Simulation summary

B1WC predicts that Sr₂CaSnO (P4/mmm) (remark: doubtful: the cell and its end members may not have kept one structure) has an energy of mixing from Ca3SnO and Sr3SnO in the Pm-3m structure of 19.85 meV/atom.